Computed values

SiO2 film on the Si(111) substrate, Si atom (bonded to 4 Si at 2.38 to 2.48 Å; 1.4 Å from the defect's centre; 0.4 Å into the Si from the interface) at an O vacancy (charge 0; 1.0 Å into the amorphous SiO2 from the interface) in a stack by hybrid DFT (HSE06) (remark: one small model of the interface) -> intrinsic-atomic-orbital (IAO) charge of Si (ground state) -0.08 e
SiO2 on polar 4H-SiC surfaces, Si atom (bonded to 3 C at 1.86 to 1.88 Å and 1 S at 2.27 Å; bonded to the added S; 0.8 Å into the 4H-SiC from the interface at the Si face (0001) of 4H-SiC) at a Si dangling bond (backed by three C) with added SH (charge +1; spin moment 1 μB; 0.7 Å into the amorphous SiO2 from the interface at the Si face (0001) of 4H-SiC) in a stack by hybrid DFT (HSE06) (remark: one small model of the interface) -> intrinsic-atomic-orbital (IAO) charge of Si (ground state) 1.00 e
m-HfO2(001)/a-SiO2 heterostructure, Si atom (bonded to 4 O at 1.61 to 1.63 Å; 2.3 Å from the defect's centre; 4.2 Å into the amorphous SiO2 from the interface) at an O vacancy (charge +2; 6.2 Å into the amorphous SiO2 from the interface) in a stack by hybrid DFT (HSE06) (remark: one small model of the interface; includes a wider rearrangement of the stack; not converged with the cell's size) -> intrinsic-atomic-orbital (IAO) charge of Si (ground state) 1.85 e
Si4O5N2 film on the Si(001) substrate, Si atom (bonded to 1 H at 1.50 Å, 1 O at 1.64 Å and 2 Si at 2.36 to 2.39 Å; 3.1 Å from the defect's centre; 1.0 Å into the Si from the interface) at a regular Si-Si bond with added 2 H (charge 0; 1.0 Å into the Si from the interface) in a stack by hybrid DFT (HSE06) (remark: one small model of the interface; a bond of the stack has broken) -> intrinsic-atomic-orbital (IAO) charge of Si (ground state) 0.68 e